Calculated properties

Task: estimate the HSE06 result for InRu2W (P4/mmm).
Answer: mean atomic volume 15.6 Å³/atom